DFT results

* GaSnAgF6 (space group P312), -1% (11-20) biaxial strain: r²SCAN out-of-plane strain normal to (11-20) 2.013 %